Calculated properties

DFT (r2SCAN) run on orthorhombic Au1 Cu5 Pt6 (Immm) finished: mean Bader charge on platinum atoms = -0.34 e, mean Bader charge on copper atoms = 0.43 e, mean Bader charge on gold atoms = -0.09 e
DFT (r2SCAN) run on rhombohedral Ga5 Y2 Zn12 (R-3m) finished: mean Bader charge on yttrium atoms = 1.61 e, mean Bader charge on zinc atoms = -0.17 e, mean Bader charge on gallium atoms = -0.24 e